Simulation summary

We ran r2SCAN meta-GGA on Cd4Hg2S4TeSe (P1) (+1.5% biaxial strain in the (001) plane) and found that its total energy per atom referenced to zero strain is 3.127 meV/atom and its half-trace of the in-plane stress tensor (compression negative) is 1.208 GPa.